Relaxed structures from a DFT study of Cu on Ga's site at the Ga core of the Lomer edge dislocation in GaAs (F-43m)

They can include metastable forms and reference structures, such as a clean host or a free molecule. Learned potentials proposed many of the starting structures, and made any amorphous part.

The defect in the dipole's cell (As280CuGa279, charge -2), relaxed in r2SCAN:
560
Lattice="19.9079 -20.1493 -2.0116 19.9108 20.1493 1.9971 0 0 16.0337" pbc="T T T"
Ga 1.513 -0.811 -0.054
Ga 19.942 -18.026 -0.022
As 22.034 -16.573 -0.012
As 18.074 -16.516 -0.01
Ga 20.438 -12.258 -0.009
Ga 24.43 -12.293 -0.011
Ga 16.541 -12.143 -0.005
Ga 12.628 -11.979 -0.005
As 26.511 -10.887 -0.01
As 18.53 -10.756 -0.006
As 22.452 -10.815 -0.009
As 10.613 -10.673 -0.004
As 14.635 -10.677 -0.004
Ga 8.621 -6.669 -0.005
Ga 12.589 -6.671 -0.006
Ga 16.492 -6.564 -0.006
Ga 20.365 -6.477 -0.008
Ga 24.379 -6.47 -0.01
Ga 28.476 -6.376 -0.011
Ga 32.596 -6.373 -0.012
As 10.607 -5.36 -0.005
As 6.717 -5.22 -0.008
As 14.498 -5.224 -0.004
As 18.351 -5.037 -0.007
As 22.316 -5.029 -0.009
As 26.358 -4.975 -0.011
As 34.701 -4.974 -0.016
As 30.531 -4.854 -0.012
Ga 9.381 -1.234 -0.008
Ga 11.818 -1.235 -0.005
Ga 5.514 -0.825 -0.018
Ga 15.667 -0.819 -0.007
Ga 19.686 -0.743 -0.008
Ga 23.726 -0.699 -0.009
Ga 37.338 -0.705 -0.028
Ga 27.82 -0.622 -0.012
Ga 33.246 -0.621 -0.016
As 19.549 -19.409 1.997
Ga 22.251 -15.159 1.996
Ga 18.29 -15.107 1.997
As 20.327 -13.678 1.996
As 24.341 -13.743 1.995
As 16.477 -13.521 1.998
Ga 18.527 -9.363 1.998
Ga 22.454 -9.371 1.995
Ga 26.503 -9.397 1.994
Ga 10.609 -9.329 2
Ga 14.62 -9.33 1.999
As 8.601 -8.014 2
As 12.618 -8.013 1.999
As 16.575 -7.933 1.999
As 20.468 -7.901 1.996
As 24.464 -7.93 1.995
As 28.513 -7.875 1.993
Ga 10.604 -4.026 1.999
Ga 6.827 -3.859 1.998
Ga 14.376 -3.86 1.999
Ga 18.153 -3.624 1.997
Ga 22.128 -3.597 1.996
Ga 26.224 -3.519 1.994
Ga 34.844 -3.521 1.99
Ga 30.542 -3.36 1.992
As 8.779 -2.512 1.998
As 12.43 -2.51 2
As 5.099 -2.217 1.996
As 16.103 -2.213 1.997
As 20.044 -2.149 1.997
As 24.057 -2.119 1.995
As 36.994 -2.12 1.986
As 28.226 -2.024 1.993
As 32.835 -2.024 1.99
Ga 8.159 1.9 1.996
Ga 13.037 1.914 1.998
Ga 4.033 2.073 1.983
Ga 17.174 2.098 1.996
Ga 21.189 2.145 1.996
Ga 25.128 2.204 1.995
Ga 35.926 2.2 1.985
Ga 28.794 2.679 1.992
Ga 32.262 2.678 1.99
As 10.612 3.105 1.999
As 6.226 3.465 1.998
As 14.988 3.465 1.998
As 19.095 3.581 1.997
As 23.067 3.635 1.996
As 26.77 3.93 1.994
As 34.284 3.93 1.991
As 30.527 4.275 1.992
Ga 8.605 7.717 2.002
Ga 12.638 7.721 2
Ga 16.711 7.865 1.998
Ga 20.701 7.901 1.997
Ga 24.594 8.009 1.995
Ga 28.509 8.17 1.993
As 10.62 9.246 2.001
As 14.633 9.266 1.998
As 18.688 9.334 1.997
As 22.609 9.396 1.994
As 26.502 9.47 1.994
Ga 24.633 13.587 1.997
Ga 16.774 13.68 2.002
Ga 20.767 13.676 2.002
As 18.816 15.118 1.994
As 22.777 15.104 1.993
Ga 19.942 -18.026 4.016
As 22.034 -16.573 4.004
As 18.075 -16.517 4.004
Ga 20.439 -12.258 4.002
Ga 24.429 -12.293 4.001
Ga 16.541 -12.143 4.001
Ga 12.628 -11.979 4.004
As 26.51 -10.887 3.998
As 18.531 -10.757 4.001
As 22.452 -10.815 3.999
As 10.613 -10.673 4.004
As 14.635 -10.677 4.001
Ga 8.622 -6.671 4.005
Ga 12.589 -6.671 4.004
Ga 16.491 -6.564 4.003
Ga 20.364 -6.477 4.001
Ga 24.379 -6.47 3.999
Ga 28.475 -6.377 3.998
Ga 32.592 -6.378 3.997
As 10.607 -5.359 4.005
As 6.718 -5.221 4.005
As 14.497 -5.223 4.003
As 18.351 -5.037 4.001
As 22.316 -5.029 4
As 26.358 -4.975 3.998
As 34.697 -4.977 3.997
As 30.53 -4.854 3.997
Ga 9.382 -1.237 4.004
Ga 11.818 -1.235 4.004
Ga 1.525 -0.765 4.008
Ga 5.524 -0.834 4.007
Ga 15.667 -0.82 4.002
Ga 19.686 -0.743 4.001
Ga 23.726 -0.7 4
Ga 37.326 -0.708 3.995
Ga 27.821 -0.622 3.998
Ga 33.242 -0.623 3.997
As 7.73 0.525 4.006
As 13.472 0.531 4.002
As 3.658 0.692 4.008
As 17.548 0.693 4.001
As 21.582 0.743 4
As 25.621 0.815 4
As 35.432 0.815 3.995
As 29.284 1.343 3.998
As 31.772 1.341 3.996
Ga 10.615 4.63 4.004
Ga 6.396 4.899 4.006
Ga 14.828 4.908 4.002
Ga 18.882 5.007 4.001
Ga 22.849 5.052 4
Ga 26.68 5.304 3.998
Ga 34.374 5.302 3.996
Ga 30.528 5.574 3.997
As 8.579 6.21 4.005
As 12.651 6.213 4.003
As 16.793 6.408 4.002
As 20.812 6.473 4
As 24.665 6.628 3.998
As 28.517 6.834 3.997
As 32.536 6.836 3.996
Ga 10.624 10.75 4.004
Ga 14.646 10.753 4.004
Ga 18.687 10.779 4.004
Ga 22.609 10.789 4
Ga 26.512 10.814 4
As 16.676 12.213 4.003
As 20.666 12.242 4.002
As 24.563 12.212 4
As 12.635 12.275 4.003
Ga 19.012 16.542 4.001
Ga 22.959 16.514 3.996
As 21.077 17.996 4
As 19.558 -19.416 6.02
Ga 22.252 -15.164 6.02
Ga 18.289 -15.101 6.012
As 20.329 -13.678 6.005
As 24.343 -13.744 6.004
As 16.475 -13.518 6.004
Ga 18.527 -9.364 6.006
Ga 22.454 -9.372 6.005
Ga 26.503 -9.398 6.002
Ga 10.609 -9.329 6.009
Ga 14.622 -9.333 6.007
As 8.601 -8.014 6.01
As 12.62 -8.015 6.007
As 16.575 -7.934 6.006
As 20.468 -7.902 6.005
As 24.464 -7.931 6.003
As 28.514 -7.875 6.002
Ga 10.604 -4.026 6.01
Ga 6.827 -3.859 6.012
Ga 14.376 -3.86 6.008
Ga 18.153 -3.624 6.005
Ga 22.128 -3.597 6.004
Ga 26.225 -3.519 6.003
Ga 34.844 -3.521 6.003
Ga 30.542 -3.36 6.003
As 8.779 -2.512 6.01
As 12.43 -2.51 6.009
As 5.099 -2.217 6.017
As 16.103 -2.212 6.006
As 20.044 -2.149 6.005
As 24.057 -2.119 6.004
As 36.994 -2.12 6.004
As 28.226 -2.024 6.003
As 32.836 -2.024 6.003
Ga 8.159 1.901 6.015
Ga 13.037 1.914 6.007
Ga 4.034 2.073 6.032
Ga 17.174 2.098 6.005
Ga 21.189 2.145 6.005
Ga 25.128 2.204 6.004
Ga 35.926 2.2 6.004
Ga 28.794 2.679 6.003
Ga 32.262 2.678 6.003
As 10.613 3.106 6.009
As 6.227 3.465 6.014
As 14.988 3.465 6.007
As 19.095 3.582 6.006
As 23.067 3.635 6.005
As 26.77 3.93 6.003
As 34.284 3.93 6.001
As 30.527 4.275 6.002
Ga 8.605 7.717 6.008
Ga 12.636 7.718 6.007
Ga 16.71 7.862 6.006
Ga 20.702 7.897 6.005
Ga 24.595 8.006 6.003
Ga 28.511 8.167 6.002
As 10.62 9.245 6.007
As 14.63 9.261 6.007
As 18.687 9.33 6.006
As 22.609 9.392 6.004
As 26.504 9.466 6.003
Ga 24.636 13.584 6.003
Ga 16.767 13.674 6.008
Ga 20.768 13.668 6.006
As 18.816 15.113 6.006
As 22.778 15.104 6.004
As 22.04 -16.588 8.013
As 18.083 -16.519 8.006
Ga 20.438 -12.26 8.012
Ga 24.432 -12.294 8.01
Ga 16.543 -12.146 8.011
Ga 12.628 -11.979 8.012
As 26.512 -10.886 8.007
As 18.531 -10.757 8.01
As 22.453 -10.817 8.008
As 10.613 -10.673 8.013
As 14.636 -10.679 8.011
Ga 8.621 -6.669 8.015
Ga 12.59 -6.672 8.012
Ga 16.492 -6.565 8.011
Ga 20.364 -6.478 8.009
Ga 24.38 -6.471 8.007
Ga 28.476 -6.377 8.006
Ga 32.596 -6.374 8.006
As 10.608 -5.36 8.013
As 6.717 -5.22 8.018
As 14.498 -5.224 8.011
As 18.351 -5.038 8.01
As 22.316 -5.029 8.008
As 26.358 -4.976 8.007
As 34.701 -4.974 8.009
As 30.531 -4.854 8.007
Ga 9.381 -1.234 8.016
Ga 11.818 -1.234 8.014
Ga 5.514 -0.825 8.032
Ga 15.667 -0.819 8.011
Ga 19.686 -0.743 8.01
Ga 23.726 -0.699 8.009
Ga 37.339 -0.705 8.019
Ga 27.82 -0.622 8.008
Ga 33.247 -0.62 8.009
As 7.731 0.529 8.021
As 13.473 0.531 8.012
As 3.646 0.693 8.041
As 17.549 0.693 8.009
As 21.582 0.743 8.009
As 25.62 0.816 8.009
As 35.437 0.814 8.008
As 29.283 1.343 8.008
As 31.773 1.34 8.007
Ga 10.622 4.634 8.013
Ga 6.407 4.909 8.017
Ga 14.83 4.909 8.011
Ga 18.883 5.007 8.01
Ga 22.849 5.052 8.009
Ga 26.679 5.305 8.006
Ga 34.374 5.302 8.007
Ga 30.528 5.574 8.008
As 8.587 6.218 8.011
As 12.654 6.216 8.012
As 16.795 6.409 8.012
As 20.813 6.474 8.01
As 24.664 6.629 8.008
As 28.517 6.834 8.007
As 32.536 6.835 8.005
Ga 10.624 10.749 8.012
Ga 14.646 10.753 8.011
Ga 18.687 10.779 8.009
Ga 22.609 10.789 8.007
Ga 26.512 10.814 8.006
As 16.676 12.213 8.011
As 20.667 12.242 8.009
As 24.563 12.212 8.007
As 12.635 12.274 8.013
Ga 19.012 16.542 8.012
Ga 22.959 16.514 8.013
As 21.077 17.996 8.01
Ga 19.935 -18.052 8.069
Ga 1.514 -0.811 8.07
As 19.65 -19.499 10.014
Ga 22.254 -15.168 10.013
Ga 18.289 -15.111 10.014
As 20.329 -13.682 10.013
As 24.345 -13.745 10.012
As 16.478 -13.522 10.015
Ga 18.527 -9.364 10.014
Ga 22.454 -9.373 10.012
Ga 26.505 -9.397 10.011
Ga 10.609 -9.329 10.017
Ga 14.622 -9.333 10.015
As 8.601 -8.014 10.018
As 12.62 -8.015 10.016
As 16.575 -7.934 10.015
As 20.469 -7.902 10.013
As 24.465 -7.931 10.011
As 28.515 -7.874 10.011
Ga 10.603 -4.025 10.018
Ga 14.378 -3.862 10.015
Ga 6.817 -3.847 10.021
Ga 18.153 -3.624 10.014
Ga 22.128 -3.597 10.012
Ga 26.225 -3.518 10.011
Ga 34.867 -3.506 10.011
Ga 30.549 -3.354 10.01
As 8.78 -2.511 10.02
As 12.432 -2.512 10.016
As 5.089 -2.213 10.032
As 16.103 -2.213 10.014
As 20.044 -2.149 10.014
As 24.056 -2.119 10.013
As 37.018 -2.118 10.023
As 28.225 -2.022 10.013
As 32.842 -2.025 10.012
Ga 8.176 1.913 10.024
Ga 13.04 1.917 10.016
Ga 17.175 2.099 10.014
Ga 21.189 2.145 10.013
Ga 25.127 2.205 10.013
Ga 35.935 2.202 10.018
Ga 28.79 2.68 10.012
Ga 32.263 2.675 10.016
As 10.623 3.111 10.016
As 6.248 3.479 10.016
As 14.991 3.466 10.016
As 19.095 3.582 10.015
As 23.066 3.635 10.014
As 26.768 3.932 10.01
As 34.286 3.927 10.009
As 30.527 4.273 10.011
Ga 8.607 7.719 10.017
Ga 12.639 7.721 10.017
Ga 16.712 7.866 10.015
Ga 20.702 7.901 10.014
Ga 24.594 8.009 10.012
Ga 28.509 8.17 10.011
As 10.622 9.247 10.017
As 14.634 9.266 10.018
As 18.688 9.335 10.016
As 22.609 9.396 10.014
As 26.502 9.47 10.012
Ga 24.633 13.587 10.009
Ga 16.774 13.68 10.013
Ga 20.767 13.676 10.009
As 18.816 15.119 10.018
As 22.778 15.104 10.016
Ga 4.067 2.077 10.072
Ga 19.934 -18.051 11.959
As 22.039 -16.588 12.013
As 18.082 -16.518 12.022
Ga 20.438 -12.26 12.015
Ga 24.432 -12.294 12.014
Ga 16.543 -12.146 12.019
Ga 12.628 -11.979 12.02
As 26.513 -10.886 12.015
As 18.531 -10.757 12.019
As 22.453 -10.817 12.016
As 10.613 -10.673 12.021
As 14.636 -10.679 12.019
Ga 8.62 -6.668 12.022
Ga 12.59 -6.672 12.02
Ga 16.492 -6.564 12.019
Ga 20.365 -6.478 12.017
Ga 24.38 -6.47 12.015
Ga 28.479 -6.375 12.015
Ga 32.601 -6.369 12.014
As 10.608 -5.361 12.021
As 6.717 -5.219 12.022
As 14.498 -5.223 12.02
As 18.351 -5.038 12.018
As 22.317 -5.029 12.017
As 26.359 -4.975 12.015
As 34.707 -4.969 12.013
As 30.534 -4.851 12.014
Ga 9.391 -1.23 12.021
Ga 11.824 -1.238 12.021
Ga 5.502 -0.779 12.023
Ga 15.667 -0.819 12.019
Cu 1.647 -0.719 12.025
Ga 19.685 -0.743 12.018
Ga 23.722 -0.699 12.016
Ga 37.401 -0.657 12.012
Ga 27.814 -0.618 12.015
Ga 33.257 -0.615 12.014
As 7.752 0.537 12.023
As 13.474 0.532 12.02
As 3.617 0.687 12.024
As 17.549 0.693 12.018
As 21.58 0.743 12.017
As 25.615 0.816 12.017
As 35.449 0.802 12.011
As 29.274 1.345 12.015
As 31.77 1.331 12.013
Ga 10.625 4.635 12.021
Ga 6.413 4.91 12.023
Ga 14.832 4.91 12.02
Ga 18.884 5.008 12.018
Ga 22.849 5.054 12.018
Ga 26.678 5.305 12.016
Ga 34.374 5.301 12.013
Ga 30.527 5.574 12.014
As 8.591 6.22 12.022
As 12.657 6.217 12.021
As 16.796 6.411 12.02
As 20.813 6.476 12.019
As 24.664 6.63 12.016
As 28.517 6.835 12.015
As 32.536 6.835 12.013
Ga 10.627 10.752 12.022
Ga 14.652 10.761 12.022
Ga 18.69 10.788 12.019
Ga 22.606 10.797 12.017
Ga 26.508 10.819 12.016
As 16.682 12.224 12.024
As 24.56 12.22 12.018
As 12.638 12.277 12.022
As 20.668 12.254 12.02
Ga 19.082 16.584 12.002
Ga 22.915 16.555 12.012
As 21.08 18.061 12.118
As 19.558 -19.416 14.008
Ga 22.252 -15.163 14.005
Ga 18.289 -15.101 14.016
As 20.329 -13.678 14.022
As 24.343 -13.744 14.019
As 16.475 -13.518 14.026
Ga 18.527 -9.364 14.022
Ga 22.454 -9.372 14.019
Ga 26.504 -9.397 14.019
Ga 10.609 -9.329 14.025
Ga 14.622 -9.333 14.023
As 8.601 -8.014 14.025
As 12.62 -8.015 14.024
As 16.575 -7.934 14.024
As 20.469 -7.902 14.022
As 24.464 -7.931 14.02
As 28.515 -7.874 14.019
Ga 10.603 -4.025 14.024
Ga 14.378 -3.862 14.025
Ga 6.817 -3.847 14.022
Ga 18.153 -3.624 14.022
Ga 22.127 -3.597 14.021
Ga 26.225 -3.518 14.019
Ga 34.866 -3.506 14.016
Ga 30.549 -3.354 14.019
As 8.779 -2.511 14.022
As 12.432 -2.512 14.027
As 5.089 -2.213 14.015
As 16.103 -2.213 14.023
As 20.044 -2.149 14.022
As 24.056 -2.119 14.02
As 37.018 -2.118 14
As 28.225 -2.022 14.018
As 32.842 -2.025 14.014
Ga 8.175 1.913 14.021
Ga 13.04 1.917 14.023
Ga 4.065 2.077 13.977
Ga 17.175 2.099 14.022
Ga 21.189 2.146 14.021
Ga 25.127 2.206 14.021
Ga 35.935 2.202 14.005
Ga 28.79 2.68 14.018
Ga 32.263 2.675 14.011
As 10.623 3.111 14.027
As 6.248 3.479 14.029
As 14.991 3.466 14.024
As 19.095 3.582 14.023
As 23.066 3.636 14.022
As 26.768 3.932 14.021
As 34.285 3.927 14.017
As 30.527 4.273 14.018
Ga 8.608 7.719 14.027
Ga 12.64 7.722 14.025
Ga 16.713 7.868 14.024
Ga 20.702 7.903 14.022
Ga 24.593 8.01 14.02
Ga 28.509 8.171 14.019
As 10.622 9.247 14.027
As 14.634 9.267 14.025
As 18.689 9.337 14.024
As 22.608 9.398 14.021
As 26.502 9.47 14.02
Ga 24.625 13.6 14.02
Ga 16.793 13.7 14.024
Ga 20.768 13.694 14.023
As 22.777 15.124 14.021
As 18.83 15.15 14.023
As 21.079 18.06 15.926
As 7.731 0.528 16.024
As 13.473 0.531 16.027
As 3.646 0.693 16.007
As 17.549 0.693 16.026
As 21.582 0.743 16.025
As 25.62 0.816 16.025
As 35.437 0.813 16.015
As 29.283 1.342 16.022
As 31.773 1.34 16.019
Ga 10.622 4.634 16.03
Ga 6.407 4.909 16.029
Ga 14.831 4.91 16.028
Ga 18.883 5.008 16.026
Ga 22.849 5.053 16.026
Ga 26.678 5.306 16.024
Ga 34.374 5.302 16.019
Ga 30.527 5.574 16.021
As 8.587 6.217 16.033
As 12.655 6.217 16.03
As 16.795 6.41 16.027
As 20.812 6.475 16.026
As 24.664 6.63 16.024
As 28.517 6.834 16.023
As 32.536 6.835 16.021
Ga 10.626 10.752 16.03
Ga 14.652 10.761 16.028
Ga 18.69 10.788 16.028
Ga 22.606 10.797 16.025
Ga 26.508 10.82 16.023
As 16.682 12.224 16.025
As 24.56 12.22 16.022
As 12.637 12.277 16.029
As 20.667 12.254 16.024
Ga 19.082 16.584 16.045
Ga 22.915 16.555 16.03
